| Compound | Symmetry | Method | Remark | Formation energy [eV/atom] |
|---|---|---|---|---|
| TiHfNiAu | P4mm | DFT-LDA | - | -0.4 |
| SnTi2CGe2 | I-4m2 | DFT-LDA | - | 0.1 |
| HfTeHBr | R3m | vdW-DF3-opt1 | - | -1.1 |
| MgLu₃O | Pm3̄m, #221 | r2SCAN meta-GGA | - | -1.2 |
| Li₂SrGeS₄ | I4̄2m, #121 | DFT (PBEsol) | - | -1.3 |
| CuAlSe₂ | P4₂/m, #84 | r2SCAN+D3(BJ) | doubtful: it includes the strain energy of another functional's geometry | -0.6 |
| Ba₄CoCuAg₂N₂ | I4/mmm, #139 | r2SCAN meta-GGA | - | -0.3 |
| B₂Se₃ | Cmc2₁, #36 | r2SCAN meta-GGA | - | -0.1 |
| YInAl₂N₄ | I4̄, #82 | TPSS | doubtful: it includes the strain energy of another functional's geometry | -1.0 |
| InSbSeTe₂ | C2/m, #12 | BEEF-vdW | - | -0.3 |
| Ba₂SrGa₂ | P3̄m1, #164 | r2SCAN+D4 | - | -0.3 |
| Zr₃SeS₂ | R32, #155 | DFT-LDA | - | -1.8 |